Computed values

According to r²SCAN, an O atom (bonded to 1 In, 1 Ga and 1 Zn; 2.49 Å from the defect) at an O vacancy (charge +2; the missing O was bonded to 1 In, 1 Ga and 2 Zn; nearest metals Zn at 2.2 Å, In at 2.5 Å, Ga at 2.7 Å, Zn at 3.0 Å and In at 3.5 Å) in a-InGaZnO4 cooled at a rate of 3 × 10¹² K/s (remark: not checked against measurements; a learned potential made the glass; includes a lasting rearrangement of the glass; without the cell's charged background, about 0.2 eV higher per unit of positive charge; with the core hole its sign may differ) has an initial-state ΔBE(O 1s) vs. the O mean in the defect-free film of -0.01 eV and an initial-state O 1s core-level binding energy shift relative to the same atom in the defect-free structure of 0.22 eV.